DFT results

wurtzite ZnO (P63mc), Ag on Zn's site next to Li on Zn's site, charge -1, spin 1/2, about Cs symmetry, nucleus: Zn with 4 O at 1.94 to 1.99 Å, 3.0 Å from the atom with the most spin, mean of 2 alike; PBEsol on HSE06 geometries (remark: the isotropic part lacks core polarization); isotropic part of the zinc-67 hyperfine coupling -3.91 MHz; axial hyperfine parameter b(⁶⁷Zn) (where A∥ = a + 2b) -1.00 MHz